HSE run on monoclinic RuPd3Si3Ge (Pm) (remark: doubtful: it includes the strain energy of another functional's geometry) finished: ΔH_mix relative to RuPd3Ge4 (Pm) and RuPd3Si4 (Pm) = 15.19 meV/atom
HSE run on monoclinic RuPd3Si2Ge2 (Pm) (remark: doubtful: it includes the strain energy of another functional's geometry) finished: ΔH_mix relative to RuPd3Ge4 (Pm) and RuPd3Si4 (Pm) = 23.86 meV/atom